LC-ωPBE-D3(BJ)/SMD//B3LYP-D4 with no outer waters gives the aqueous conversion of [Pb(C2O4)(OH)(H2O)]⁻ (distorted seesaw, singlet, ligand bound by 2 carboxyl O) to [Pb(C2O4)(OH)]⁻ (trigonal pyramidal, singlet, ligand bound by 2 carboxyl O) (balanced by liquid water; ligand, in any protonation state: oxalate) (remark: not checked against measurements) a ΔG° at 25 °C of -11.8 kJ/mol. PBE0-D3(BJ)/SMD//B3LYP-D4 with no outer waters predicts that the aqueous conversion of [As(H2PO4)2(OH)4]⁻ (octahedral, singlet, ligand bound by 2 phosphoryl O, protonated at phosphoryl O ×4) to [AsO(HPO4)(H2PO4)(OH)]⁻ (tetrahedral, singlet, ligand bound by 2 phosphoryl O, protonated at phosphoryl O ×3) (balanced by liquid water; ligand, in any protonation state: phosphate) (remark: not checked against measurements) has a ΔG° at 25 °C of -2.1 kJ/mol. ωB97M-V/SMD//B3LYP-D4 with 12 explicit outer waters and a learned potential's vibrations predicts that the aqueous conversion of [WO3(H3SiO4)]⁻ (tetrahedral, singlet, ligand bound by 1 O, protonated at O ×3) to [WO2(H3SiO4)(OH)2]⁻ (square pyramidal, singlet, ligand bound by 1 O, protonated at O ×3) (balanced by liquid water; ligand, in any protonation state: silicate) (remark: not checked against measurements; unsure by about 10 kJ/mol) has a ΔG° at 25 °C of 21.0 kJ/mol. LC-ωPBE-D3(BJ)/SMD//B3LYP-D4 with no outer waters predicts that the aqueous conversion of [Pt(C2H7NO)2]²⁺ (square planar, singlet, ligand bound by 2 alcohol OH and 2 amine N, protonated at coordinated alcohol O ×2) to [Pt(C2H7NO)2(H2O)2]²⁺ (square planar, singlet, ligand bound by 2 amine N, protonated at alcohol O ×2) (balanced by liquid water; ligand, in any protonation state: ethanolamine) (remark: not checked against measurements) has a ΔG° at 25 °C of 26.5 kJ/mol. ωB97M-V/SMD//B3LYP-D4 with no outer waters predicts that the aqueous conversion of [Te(C2HO4)(OH)3] (seesaw, singlet, ligand bound by 1 carboxyl O, protonated at carboxyl O) to [Te(C2O4)(OH)2(H2O)] (square pyramidal, singlet, ligand bound by 2 carboxyl O) (balanced by liquid water; ligand, in any protonation state: oxalate) (remark: not checked against measurements) has a ΔG° at 25 °C of 8.5 kJ/mol. LC-ωPBE-D3(BJ)/SMD//B3LYP-D4 with no outer waters predicts that the aqueous conversion of [In(C4H4O6)(OH)(H2O)4] (octahedral, singlet, ligand bound by 1 carboxyl O, protonated at alcohol O ×2) to [In(C4H4O6)(OH)(H2O)2] (octahedral, singlet, ligand bound by 1 alcohol OH and 2 carboxyl O, protonated at alcohol O and coordinated alcohol O) (balanced by liquid water; ligand, in any protonation state: L-tartrate) (remark: not checked against measurements) has a ΔG° at 25 °C of -14.4 kJ/mol. r2SCAN-D4/SMD//B3LYP-D4 with no outer waters predicts that the aqueous conversion of [Ce(C2H7O7P2)(H2O)7]³⁺ (tricapped trigonal prismatic, singlet, ligand bound by 2 phosphoryl O, protonated at alcohol O and phosphoryl O ×3) to [Ce(C2H7O7P2)(H2O)8]³⁺ (capped square antiprismatic, singlet, ligand bound by 1 phosphoryl O, protonated at alcohol O and phosphoryl O ×3) (balanced by liquid water; ligand, in any protonation state: 1-hydroxyethane-1,1-diphosphonate) (remark: not checked against measurements) has a ΔG° at 25 °C of 20.8 kJ/mol. LC-ωPBE-D3(BJ)/SMD//B3LYP-D4 with no outer waters predicts that the aqueous conversion of [Fe(H3SiO4)2(H2O)4] (octahedral, quintet, ligand bound by 2 O, protonated at O ×6) to [Fe(H3SiO4)2(H2O)2] (tetrahedral, quintet, ligand bound by 2 O, protonated at O ×6) (balanced by liquid water; ligand, in any protonation state: silicate) (remark: not checked against measurements) has a ΔG° at 25 °C of -16.0 kJ/mol. PBE0-D3(BJ)/SMD//B3LYP-D4 with no outer waters predicts that the aqueous conversion of [V(C6H4O2)(H2O)4]⁺ (octahedral, triplet, ligand bound by 2 phenolic O) to [V(C6H5O2)(OH)(H2O)3]⁺ (octahedral, triplet, ligand bound by 1 phenolic O and 1 phenolic OH, protonated at coordinated phenolic O) (balanced by liquid water; ligand, in any protonation state: catecholate) (remark: not checked against measurements) has a ΔG° at 25 °C of 16.0 kJ/mol. LC-ωPBE-D3(BJ)/SMD//B3LYP-D4 with no outer waters predicts that the aqueous conversion of [TeO(C2HO4)2(OH)3]⁻ (octahedral, singlet, ligand bound by 2 carboxyl O, protonated at carboxyl O ×2) to [Te(C2O4)2(OH)3]⁻ (octahedral, singlet, ligand bound by 3 carboxyl O) (balanced by liquid water; ligand, in any protonation state: oxalate) (remark: not checked against measurements) has a ΔG° at 25 °C of -2.4 kJ/mol. ωB97M-V/SMD//B3LYP-D4 with 12 explicit outer waters and a learned potential's vibrations gives the aqueous conversion of [Zr(C4H5NO4)(OH)2(H2O)2] (pentagonal bipyramidal, singlet, ligand bound by 1 amine N and 2 carboxyl O) to [Zr(C4H5NO4)(OH)2(H2O)3] (dodecahedral, singlet, ligand bound by 1 amine N and 2 carboxyl O) (balanced by liquid water; ligand, in any protonation state: iminodiacetate) (remark: not checked against measurements; unsure by about 10 kJ/mol) a ΔG° at 25 °C of 3.0 kJ/mol. LC-ωPBE-D3(BJ)/SMD//B3LYP-D4 with no outer waters predicts that the aqueous conversion of [WO(C7H4O3)(OH)2(H2O)] (distorted octahedral, singlet, ligand bound by 1 carboxyl O and 1 phenolic O) to [WO2(C7H5O3)(OH)(H2O)] (octahedral, singlet, ligand bound by 1 carboxyl O and 1 phenolic O, protonated at carboxyl O) (balanced by liquid water; ligand, in any protonation state: salicylate) (remark: not checked against measurements) has a ΔG° at 25 °C of -4.7 kJ/mol.